When C₁₀H₁₄O₂ (P2₁, monoclinic) is calculated with r2SCAN+rVV10, the m_e* is 21.00 m_0.